Calculations on tricarbonyl(1,3-cyclohexadiene)ruthenium adsorbed on a full inhibitor layer of ethanol (bound by EtOH → C2H5O* + ½ H2; 6.7 per nm²), less one molecule per cell, on bare TiN(100) (1.78 nm² cell) with optB88-vdW//r2SCAN+rVV10 (remark: not checked against measurements) yield a molecular adsorption energy (negative if bound) of -0.86 eV.
With optB88-vdW//r2SCAN+rVV10, we obtain for tricarbonyl(trimethylenemethane)ruthenium adsorbed on a full inhibitor layer of (3-aminopropyl)triethoxysilane (bound by APTES → SiC9H22NO3* + ½ H2; 1.3 per nm²) on Ru(0001) (clean surface) (slab cell with a surface area of 1.57 nm²) (remark: not checked against measurements; it binds more strongly between the inhibitors) a molecular adsorption energy (negative if bound) of -0.74 eV.
With rev-vdW-DF2//r2SCAN+rVV10, we obtain for MoO2Cl2 adsorbed on a full inhibitor layer of butanethiol (bound by BuSH + F* → C4H9S* + HF; 4.2 per nm²) on fluorine-functionalized amorphous HfO2 at a coverage of 6.7 F/nm² (slab cell with a surface area of 1.19 nm²) (remark: not checked against measurements; one patch of a glass that a learned potential made; the slab has a lower form) a molecular adsorption energy (negative if bound) of -0.85 eV.
Calculations on methoxo(methyl)bis(methylcyclopentadienyl)hafnium adsorbed on dried amorphous SiO2, with strained, exposed Si and 1.4 free OH per nm² (1.45 nm² cell) with rev-vdW-DF2//r2SCAN+rVV10 (remark: not checked against measurements; one patch of a glass that a learned potential made; the slab has a lower form) yield a molecular adsorption energy (negative if bound) of -1.83 eV.